Simulation summary

[WC] Pd₆AgAu₃Sb₂ (Cm): density of states within about 0.4 eV of the Fermi energy = 0.431 states/eV per atom
[DFT-HSE06] CsNbF₆ (cesium hexafluoroniobate) (R-3m): formation energy = -3.3 eV per atom
[DFT (LDA)] Sn₄S₂TeSe (Pm): bulk modulus = 37 GPa
[DFT (LDA)] Au₂In₂BiSb (P-4m2): atomic volume = 25 Å³/atom
[DFT-r2SCAN] Ta₂WN₃ (P-62c): lowest ω_opt(Γ) (< 0 if imaginary) = 110.1 cm^-1
[BEEF-vdW] ZnAlAsSe (R3m): lowest ω_opt(Γ) (< 0 if imaginary) = 61.77 cm^-1
[r²SCAN+rVV10] CaScLiS₃ (C2/m): average electron effective mass = 0.49 mₑ
[DFT-HSE06] Fr₃AtI₂Br₃Cl₃ (Cm) (remark: doubtful: it includes the strain energy of another functional's geometry): FrIBrCl–FrAtBrCl mixing energy (R3m endmembers as reference) = -0.072 meV per atom
[DFT-PBEsol] Ta2PdAu3 (P4mm): formation energy = -0.2 eV per atom
[DFT (LDA)] MgHfF₆ (R-3), keeping the MgTiF₆ lattice (remark: doubtful: it relaxed to a cell whose proportions differ from the given one's by over 8%; without LO-TO splitting): top zone-centre optical mode = 663 cm^-1
[DFT-r2SCAN] Li₂Ba₂ZrS₅ (C2/m), (001)-plane biaxial strain: -1%: E(ε) − E(0) = 1.542 meV per atom, mean in-plane stress (negative in compression) = -1.066 GPa
[DFT-r2SCAN] MgCuInTe₃ (Cm): mean Te–neighbor distance (4 nearest neighbors) = 2.741 Å